Simulation summary

[B3LYP-D4/C-PCM] the second transition state in the aqueous cleavage of the Al-P bond of AlCl2(H2O)-PH2 (a cluster model of AlP) by HBr, 3 further explicit waters, etchant at 1 mol/L, its parts already together, a path on which the metal first binds the new group; at this point: Al-Br forms: Al-P distance (bond to the leaving group) = 2.502 Å, magnitude of the imaginary frequency = 40 cm-1, Al-Br distance (forming bond) = 3.255 Å, angle between the forming bond and the bond to the leaving group = 74 degrees
[B3LYP-D4/C-PCM] the first transition state in the aqueous cleavage of the Al-P bond of AlCl2(H2O)-PH2 (a cluster model of AlP) by HCl, 3 further explicit waters, etchant at 1 mol/L, its parts already together, a path on which the metal first binds the new group; at this point: H transfer: Al-P distance (bond to the leaving group) = 2.369 Å, magnitude of the imaginary frequency = 1040 cm-1
[ωB97X-D3(BJ)] AlCl3 + PH3 → Al(PH2)Cl2 + HCl (gas-phase protonolysis): Al-P distance (new bond in the first product) = 2.28 Å, Al-P Mayer bond order (new bond in the first product) = 1.15, Hirshfeld charge on the Al in the first product = 0.47 e, H-Cl distance (new bond in the second product) = 1.28 Å, H-Cl Mayer bond order (new bond in the second product) = 0.99